We ran HISS on an O vacancy with added F near the interface of Al2O3 on In0.5Ga0.5As(110) (0.3 Å into the amorphous Al2O3 from interface 1, the upper (110) face of In0.5Ga0.5As against Al2O3) (remark: one site in one model; one charge is only metastable; the glass itself may hold the carrier; the same calculation in HSE06 missed its lab check) and found that its transition level above valence band of In0.5Ga0.5As (+1/0) is 1.21 eV, its transition level above valence band of In0.5Ga0.5As (+1/-1) is 1.17 eV and its transition level above valence band of In0.5Ga0.5As (0/-1) is 1.13 eV.